DFT results

| Compound | Symmetry | Functional | Remark | ΔE_f [eV per atom] | experiment |
|---|---|---|---|---|---|
| Au2Cu2In | P3m1 | DFT-PBEsol | - | 0.09 | - |
| C5Hf2MoNb2 | R-3m | MACE-MPA-0 (machine-learned potential) | - | -0.60 | - |
| Fe6CoNi | Amm2 | SCAN | doubtful: it includes the strain energy of another functional's geometry | -0.12 | - |
| BrClK2 | P4/mmm | revPBE | doubtful: it includes the strain energy of another functional's geometry | -1.75 | - |
| S4SiZr | R-3m | DFT-PBE | doubtful: it includes the strain energy of another functional's geometry | -0.55 | - |
| CdZn3S3Se | P3m1 | PET-OMat-S (machine-learned potential) | - | -0.73 | - |
| CaMg2S5Sn2 | I4/mmm | vdW-DF-cx | - | -1.37 | - |
| Cl2Na6STe | C2 | PET-OMat-S (machine-learned potential) | - | -1.28 | - |
| CoFe | R-3m | DFT-PBE | - | 0.06 | - |
| BGaN2 | Pmm2 | DFT (LDA) | doubtful: it includes the strain energy of another functional's geometry | -0.56 | - |
| PdW6Zn | P4/mmm | PET-OMAD-S (machine-learned potential) | - | 0.24 | - |
| Ti2NbN3 | P-3m1 | DFT-PBEsol | - | -1.68 | - |
| Cu3S2 | P4mm | PET-OMAD-S (machine-learned potential) | - | -0.16 | - |
| BaBi2Pd2 | P4/mmm | DFT-PBEsol | - | -0.50 | - |
| Fe8Cu2Zn3B4 | Cmmm | DFT-PBE | - | -0.04 | - |
| Cl12K4ScTa | R-3m | PET-MAD-S 1.6 (machine-learned potential) | - | -2.11 | - |
| BaCaSb4 | Pm | PW91 | doubtful: it includes the strain energy of another functional's geometry | -0.71 | - |
| Ag3In4 | Amm2 | DFT-PBE | - | 0.00 | - |
| Ta2NbN3 | R32 | DFT (LDA) | - | -1.54 | - |
| SeTe3Ti2 | P3m1 | DFT-PBE | doubtful: it includes the strain energy of another functional's geometry | -0.72 | - |
| cubic sodium wolframate | - | DFT-PBEsol | - | -2.17 | formation enthalpy -369 kcal/mol (298 K) |
| CoPbTh | P-62m | PET-OMat-S (machine-learned potential) | - | -0.26 | - |
| β-gallium monoselenide | - | optB86b-vdW | doubtful: it includes the strain energy of another functional's geometry | -0.57 | GaSe (phase not stated): formation enthalpy -146.4 kJ/mol (298 K) |
| 1T-zirconium(IV) selenide | - | SevenNet-0 (machine-learned potential) | doubtful: it includes the strain energy of another functional's geometry | -1.32 | - |
| P4Re3V | Pmm2 | PET-OMat-S (machine-learned potential) | - | -0.39 | - |
| B6Dy4HoV2 | R-3m | DFT-PBE | - | -0.41 | - |
| CsTe2O6 | R-3m | DFT-PBEsol | - | -1.25 | - |
| HfNbS6Sn | P3m1 | PBE+D3(BJ) | - | -1.08 | - |
| AlTiTaO6 | P42nm | DFT-PBE | - | -2.95 | - |
| AlBN3Sc | P3m1 | PET-MAD-S 1.6 (machine-learned potential) | - | -0.72 | - |
| AlC2V | R3m | DFT-PBEsol | - | 0.21 | - |
| zirconium orthogermanate | Pmn21 | WC | doubtful: it includes the strain energy of another functional's geometry | -2.55 | - |